Task: estimate the r2SCAN+rVV10//rev-vdW-DF2 result for the loss of one H atom from adsorbed CH3CHC(O)CHC to the Ru(0001) surface, leaving CH2CHC(O)CHC* and H* (remark: not checked against measurements).
Answer: reaction energy (each species adsorbed separately) -0.54 eV

Q: What does PBE0-D3(BJ) on r2SCAN+rVV10 geometries give for one H2 molecule in amorphous SiOCN with 11% H (modelled as Si40O40N18C10H14) (at one cell's lowest site, centred 2.95 Å from the nearest atom of the undisturbed glass, closest contact H to H 2.84 Å) (remark: not checked against measurements; the glass is a bond-switching model)?
A: The solution energy (from the free gas, negative if bound) is -0.16 eV.

Task: estimate the r2SCAN-D4//ωB97X-D3(BJ) result for the fragmentation of gaseous Ge(SH) into Ge⁻ and SH upon electron attachment (remark: not checked against measurements).
Answer: thermochemical threshold energy at 0 K 2.00 eV

Task: estimate the transition-state theory on r2SCAN+rVV10 result for the reaction Si-O + HBr → Si-Br + H-O of one molecule with one Si-O bond in organosilicate glass (SiCOH) with two methyl groups to three Si (modelled as Si27C18O45H54) (at one 1.64 Å bond picked for a low product, with the attacked Si bonded to 3 O and 1 C, and the leaving O to 2 Si at an angle of 134° to the bond) (remark: not checked against measurements; the glass is a bond-switching model; may be several orders of magnitude too high; rough, as the saddle's unstable mode wasn't resolved; no tunnelling or back reaction).
Answer: log10 of the rate constant in s⁻¹ (once the molecule is beside the bond, 25 °C) -11.6 and log10 of the rate per bond in s⁻¹ (in equilibrium with the gas at 1 bar, 25 °C) -16.5

Task: estimate the PBEsol on HSE06 geometries result for a substitutional Fe impurity at the Si site in alpha-quartz silica (charge -2, spin 2, about C2 symmetry, nucleus: O with 1 Si at 1.55 Å and 1 Fe at 1.95 Å, 1.95 Å from the atom with the most spin, mean of 2 alike).
Answer: isotropic ¹⁷O hyperfine coupling a -10.7 MHz, axial ¹⁷O hyperfine coupling b (A∥ = a + 2b) -1.41 MHz, quadrupole coupling eQVzz/h of ¹⁷O -2.55 MHz and net spin on the atom (in its Voronoi cell) 0.094 electrons

Q: What does rev-vdW-DF2 give for an ordered monolayer of the thiol C4H10S (R-SH → RS* + H*, R = butyl, H* on a surface anion) on bare monoclinic HfO2(001) (3.79 molecules per nm², 1 per cell) (remark: this kind of calculation missed its lab check)?
A: The monolayer thickness (from the uncoated surface's top atom to the molecules', not counting H) is 4.7 Å.

Task: estimate the DFT (PBEsol) result for a substitutional Sn impurity at the Ta site in theta-tantalum nitride (P-6m2) (remark: a doubtful electronic state; not checked against measurements).
Answer: relaxation volume 4.5 Å³, slope of the formation energy with tensile biaxial strain in the (001) plane -84 meV/% and slope of the formation energy with tensile strain under uniaxial stress along [100] -30 meV/%

Task: estimate the HSE06 on r2SCAN geometries result for an In atom (bonded to 5 O; 2.97 Å from the defect) at an O vacancy (charge 0; the missing O was bonded to 1 In, 1 Ga and 1 Zn; nearest metals Ga at 1.6 Å, Zn at 1.7 Å, In at 2.3 Å, In at 3.0 Å and Zn at 3.1 Å) in amorphous 4:2:3 indium-gallium-zinc oxide (remark: such values missed their lab check, which had only other elements; a learned potential made the glass; the sign means little, as η is near 1).
Answer: quadrupole coupling C_Q of ¹¹⁵In -311 MHz

Task: estimate the HISS result for a-ZrO2/a-Al2O3 interface with a nearby oxygen vacancy (0.6 Å deep in the a-ZrO2 layer measured from interface 2, bonded to 1 Al and 3 Zr) (remark: one site in one model; shallow levels aren't counted; a nearby site is lower; a lower state of another sort isn't counted; a lower structure may be missing).
Answer: stable charge with the Fermi level at the VBM of amorphous ZrO2 2 e and stable charge with the Fermi level at the CBM of amorphous ZrO2 0.00 e

Task: estimate the rev-vdW-DF2 on r2SCAN+rVV10 geometries result for one H2O molecule in amorphous HfSiO4 (at one cell's lowest site, centred 2.01 Å from the nearest atom of the undisturbed glass, closest contact H to O 1.41 Å) (remark: not checked against measurements; a learned potential made the glass; bonds of the glass change; for the intact gas, which may also react with the glass).
Answer: solution energy (from the free gas, negative if bound) -1.13 eV

Q: What does HSE06 hybrid DFT give for monoclinic (P21/c) HfO2 with Zr on 25% of the cation sites (stress-free, one quasi-random Hf24Zr8O64 cell) (remark: not checked against measurements)?
A: The mean optical permittivity is 4.33.

Task: estimate the HSE06 on r2SCAN geometries result for an O atom (neighbours Ga at 1.95 Å (which has 4 O), Zn at 1.99 Å (4 O), Zn at 2.14 Å (4 O), Zn at 2.15 Å (3 O); 2.77 Å from the defect) at an O vacancy holding one H (charge -1; as H on metal; the missing O was bonded to 2 Ga and 2 Zn; nearest metals Ga at 1.8 Å, Zn at 2.6 Å, Zn at 2.8 Å, Zn at 3.3 Å and Zn at 3.4 Å) in amorphous Ga-Zn oxide (Ga:Zn = 1:2) (remark: such values missed their lab check; a learned potential made the glass; metals trap two of the electrons, and in HSE06 such forms are almost never as stable as charge +1; includes a lasting rearrangement of the glass).
Answer: quadrupole coupling C_Q of ¹⁷O -3.04 MHz and field-gradient asymmetry η 0.77

Task: estimate the scalar-relativistic Hartree-Fock result for an isolated system of one neutral hydrogen atom and one neutral tin atom (lowest electronic state found, head-on collision, vs. center-of-mass energy) (remark: not checked against measurements).
Answer: distance of closest approach (at 1000 eV) 0.2017 Å and distance of closest approach (at 3000 eV) 0.1079 Å

Task: estimate the RPBE//r2SCAN+rVV10 result for the ligand transfer F* + HCl → Cl* + HF, which hands Cl to a top Al atom (originally bonded to 4 F and 2 O) on amorphous AlOF model (lateral cell area of 1.39 nm²) (remark: not checked against measurements; one site of one small amorphous model; the starting site has a lower form).
Answer: adsorption energy before reaction (negative if bound) 0.13 eV, reaction energy (from the separated reactants to the separated products) 0.44 eV, reaction energy (from the separated reactants to the adsorbed products, before desorption) 0.68 eV and desorption energy of the gaseous product -0.24 eV

Task: estimate the r2SCAN meta-GGA result for a Ga atom (bonded to 4 O; 1.99 Å from the defect) at an O vacancy (charge +2; the missing O was bonded to 2 In and 1 Ga; nearest metals Ga at 2.0 Å, In at 2.0 Å, In at 2.9 Å, In at 3.4 Å and Ga at 3.5 Å) in amorphous 1:2:1 indium-gallium-zinc oxide (remark: such values missed their lab check; a learned potential made the glass; includes a lasting rearrangement of the glass).
Answer: quadrupole coupling C_Q of ⁷¹Ga -7.3 MHz and field-gradient asymmetry η 0.72

Task: estimate the RPBE-D3//r2SCAN+rVV10 result for CHF3 adsorbed on the hydroxylated bixbyite Y2O3 (111) surface (3.1 bridging OH nm⁻²) (molecular adsorbate, areal density 0.52 nm⁻²) (remark: not checked against measurements).
Answer: adsorption energy (negative if bound) -0.41 eV

Task: estimate the RPBE//r2SCAN+rVV10 result for the reaction O-H* + O-Mg(C5H5)* → (O)2Mg* + CpH (later ligand exchange; following O-H* + MgCp2 → O-Mg(C5H5)* + CpH; the grafted Mg is bonded to one O and two OH of the surface) on hydroxylated MgO (111) surface carrying 13.1 bridging OH per square nanometre (0.91 nm² slab cell) (remark: r2SCAN+rVV10 missed its lab check on barriers; no saddle was found).
Answer: activation barrier 1.85 eV

Q: What does LC-ωPBE-D3(BJ)/SMD//B3LYP-D4 give for the hydrolysis of the Si–O bond of SiF3-OH in aqueous solution (in neat water with 3 additional explicit waters, associative route) (remark: this method missed its lab check; in ωB97M-V/SMD it lies below a neighboring minimum, so is no barrier from that side)?
A: The Gibbs energy of the second transition state relative to the separated reactants (H transfer, 25 °C) is -1.1 kJ/mol.

Q: What does DFT-LDA give for polar orthorhombic (Pca21) ZrO2 with Sr on 6.25% of the cation sites and compensating vacancies on 3.12% of the O sites, with the dopants filling adjacent cation planes in turn, normal to the polar phase's b axis (stress-free, Zr30Sr2O62 cell, single domain, axis 1 the long one and 3 along the polarization as counted from fluorite) (remark: not checked against measurements)?
A: The piezoelectric constant e33 is -1.23 C/m², the piezoelectric constant e31 is -0.87 C/m², the piezoelectric constant e32 is -1.38 C/m², the piezoelectric constant e15 is -0.20 C/m² and the piezoelectric constant e24 is 0.66 C/m².

Q: What does r2SCAN-D4//ωB97X-D3(BJ) give for an intermediate of the gas-phase protolysis PtCl2(CO)2 + CH3CH(CH3)OH → Pt(CH3CH(CH3)O)Cl(CO)2 + HCl (spin multiplicity 1, reacting bonds limited to the existing H-O and the new Pt-O) (remark: not checked against measurements)?
A: The enthalpy at 298 K relative to the separated reactants is 57.4 kJ/mol.

Q: What does optB88-vdW//rev-vdW-DF2 give for CH3NC(CH3)NCH2 on the mixed aluminum/nickel-terminated NiAl (110) surface (remark: the same calculation in rev-vdW-DF2 missed its lab check on binding energies)?
A: The harmonic free energy of adsorption at 10 Pa (200 °C) is -0.92 eV, the harmonic free energy of adsorption at 10 Pa (300 °C) is -0.61 eV and the harmonic free energy of adsorption at 10 Pa (400 °C) is -0.31 eV.

Q: What does transition-state theory on r2SCAN+rVV10 give for trimethoxy(phenyl)silane adsorbed on NH2/NH-terminated amorphous Si3N4 (4.3 NH2/nm², 4.3 NH/nm²) (cell footprint 1.16 nm², gas pressure set to 10 Pa) (remark: not checked against measurements; one patch of a glass that a learned potential made; the reference surface relaxed to a lower form; the slab has a lower form)?
A: The log10 of the equilibrium fractional coverage by the intact molecule, ignoring reactions (250 °C) is -5.9.

Q: What does scalar-relativistic r2SCAN give for an isolated system of one neutral hydrogen atom and one neutral tantalum atom (lowest-energy state found, μ > 0 for Ta(δ+) polarity)?
A: The dipole moment (0.07 Å apart) is -0.18 D, the dipole moment (0.1 Å apart) is -0.17 D, the dipole moment (0.125 Å apart) is -0.17 D, the dipole moment (0.15 Å apart) is -0.17 D, the dipole moment (0.2 Å apart) is -0.18 D and the dipole moment (0.25 Å apart) is -0.15 D.

Task: estimate the LAK on r2SCAN geometries result for an H atom (neighbours Zn at 1.76 Å (which has 3 O), In at 1.83 Å (5 O); nearest O at 2.40 and 2.57 Å) at interstitial H (charge -1; as H on metal; nearest metals Zn at 1.8 Å, In at 1.8 Å, Ga at 2.6 Å, Zn at 2.9 Å and Zn at 3.0 Å) in amorphous 1:3:2 indium-gallium-zinc oxide (remark: such values missed their lab check, which had only other elements; a learned potential made the glass; usually not the lowest form at this charge).
Answer: quadrupole coupling C_Q of ²H 0.058 MHz and field-gradient asymmetry η 0.20

Q: What does optB88-vdW//rev-vdW-DF2 give for cyclo[CH2CH2CH2CH2CHCH] adsorbed on the mixed Ru/Si-terminated (110) surface of CsCl-type RuSi (remark: the same calculation in rev-vdW-DF2 missed its lab check on binding energies)?
A: The harmonic free energy of adsorption at 10 Pa (200 °C) is 0.38 eV, the harmonic free energy of adsorption at 10 Pa (300 °C) is 0.64 eV and the harmonic free energy of adsorption at 10 Pa (400 °C) is 0.90 eV.

Task: estimate the r2SCAN meta-GGA result for Cd on Zn's site in wurtzite ZnO (P63mc) (charge 0, atom: Zn with 4 O at 1.97 to 1.99 Å, 5.2 Å from the defect).
Answer: Bader charge of Zn (ground state) 1.27 e and change in the Bader charge of Zn (from the perfect crystal) 0.00 e

Task: estimate the B2GP-PLYP-D3(BJ)//ωB97X-D3(BJ) result for the gas-phase dissociation BCl2(OPh) → BCl2 + OPh (remark: not checked against measurements; spin-contaminated).
Answer: bond dissociation energy at 0 K 5.09 eV

Q: What does r2SCAN meta-GGA give for a freestanding 1.11-nm-thick (0001)-oriented thin film of molybdenum phosphide (MoP) (P-6m2) (7-atomic-layer slab, Mo termination on both surfaces, ordered N overlayer adsorbed on the upper one at a coverage of 5.5 atoms/nm²) (remark: not checked against measurements)?
A: The adsorption energy per N atom (against ½ N2, negative if bound, without zero-point energy) is -2.04 eV.

Q: What does transition-state theory with Eckart tunneling on ωB97M-V//ωB97X-D3(BJ) give for the gas-phase reaction Si(CH3)2(N(CH3)2)2 + SiH(OSiH3)3 → SiH(CH3)2(N(CH3)2) + Si(OSiH3)3(N(CH3)2) (second reactant: a molecular model of a hydride; surface modeled: silica) (remark: not checked against measurements)?
A: The log10 of the reaction probability per collision (100 °C, high-pressure limit) is -21.9, the log10 of the reaction probability per collision (200 °C, high-pressure limit) is -19.0, the log10 of the reaction probability per collision (300 °C, high-pressure limit) is -17.0 and the log10 of the reaction probability per collision (400 °C, high-pressure limit) is -15.6.

Q: What does r2SCAN meta-GGA give for interstitial N at the Σ7 (321)[-111] symmetric tilt grain boundary in CsCl-type RuAl (most stable solute configuration, Γ = 1/1.00 atoms/nm²)?
A: The shortest N-Al distance from the solute is 1.98 Å, the shortest N-Ru distance from the solute is 2.01 Å, the Bader charge of the N solute is -1.60 e and the Voronoi volume of the N solute is 8.2 Å³.

Q: What does transition-state theory on PBE0-D3(BJ) give for the gas-phase reaction SiMe2(OMe)2 + H2O → SiMe2(OH)(OMe) + MeOH (remark: not checked against measurements; the barrier from the reactants' complex may be much higher)?
A: The log10 of the rate per molecule in s⁻¹ under 100 Pa of the co-reactant (200 °C) is -9.7, the log10 of the rate per molecule in s⁻¹ under 100 Pa of the co-reactant (300 °C) is -7.7 and the log10 of the rate per molecule in s⁻¹ under 100 Pa of the co-reactant (400 °C) is -6.2.

Task: estimate the transition-state theory on HSE06-D3(BJ)//r2SCAN+rVV10 result for the reaction O-H* + MoF6 → O-MoF5* + HF on 4H-SiC(0001), with one OH on each top Si atom (0.98 nm² cell, gas at 10 Pa) (remark: not checked against measurements; on the hexagonally stacked one of this polytype's two terraces).
Answer: Arrhenius activation energy of desorption of the gaseous product (250 °C) 0.32 eV and log10 of the rate constant of desorption of the gaseous product in s⁻¹ (250 °C) 12.7